Simulation summary

| formula | symmetry | method | negative of the reaction energy with ice [eV per molecule] |
|---|---|---|---|
| geikielite (MgTiO3) | R-3 | r2SCAN | 0.01 |